First-principles data

With r2SCAN+SOC, we obtain for Rh₄WMg₃ in I4/mmm a density of states within about 0.4 eV of the Fermi level of 0.366 states/eV per atom.
With rVV10, we obtain for SnPtS2Te2 in Pm a density of states within about 0.4 eV of the Fermi level of 0.284 states/eV per atom.
With r2SCAN+SOC, we obtain for Ir₄YCa in F4̄3m a density of states within about 0.4 eV of the Fermi level of 0.776 states/eV per atom.
Calculations on InPd₄Sr in F4̄3m with MS1 yield a density of states within about 0.4 eV of the Fermi level of 0.445 states/eV per atom.
With GAM, we obtain for a neutral Ga-on-Ni antisite (site 3 of 5) in GaNi₁₄Cr in P4/mmm (32-atom supercell) a density of states within about 0.4 eV of the Fermi level of 1.369 states/eV per atom, a spin polarisation near the Fermi level of -38.00 %, a net spin moment of the cell of 16.17 μB and a largest spin moment on one atom of 2.551 μB.
With HSE06, we obtain for a Fe atom occupying a W lattice site in WV₂ in Fd3̄m (doped with 25% iron) a density of states within about 0.4 eV of the Fermi level of 0.439 states/eV per atom, a spin polarisation near the Fermi level of 38.42 %, a net spin moment of the cell of 3.967 μB and a largest spin moment on one atom of 3.558 μB.
Calculations on a Li atom occupying a Mo lattice site in MoTaN in P4/nmm (doped with 25% lithium) with r2SCAN+SOC yield a density of states within about 0.4 eV of the Fermi level of 0.383 states/eV per atom.
With r2SCAN+SOC, we obtain for a neutral missing Ba atom (8-fold site) in BiBa₂ in I4/mmm (30-atom supercell) a density of states within about 0.4 eV of the Fermi level of 0.448 states/eV per atom.
Calculations on GaAgSc in P6₃/mmc with HSE06 yield a density of states within about 0.4 eV of the Fermi level of 0.481 states/eV per atom.
With vdW-DF3-opt1, we obtain for MoHf₄Ge₃ in C2/c a density of states within about 0.4 eV of the Fermi level of 0.564 states/eV per atom.
With HSE06, we obtain for SnAu₂Mg₄ in R3̄m a density of states within about 0.4 eV of the Fermi level of 0.289 states/eV per atom.
Calculations on a La atom occupying an Y lattice site in CuY₃Mg₃Si₂ in P6̄2m (1/9 substitution) with PBEsol yield a density of states within about 0.4 eV of the Fermi level of 0.397 states/eV per atom.